{"compound": "F interstitial in the (113) twin boundary of TiSi2 with the C54 structure", "system": "0.72 nm² of boundary area per solute atom, cell axes in order of increasing length a, b, c", "method": "DFT (PBEsol)", "remark": "not checked against measurements", "segregation energy of the most favorable segregation site, with respect to an interstitial site in bulk TiSi2 (negative for binding) [eV]": -2.32}